First-principles data

formula & symmetry & case & functional & remark & total energy minus that of the P$\bar{1}$ configuration in which 54% of pairs are unlike [meV per atom] \\
\hline
CuClI & P1 & P1 order with 62% unlike pairs & LDA & doubtful: it includes the strain energy of another functional's geometry & 24.54 \\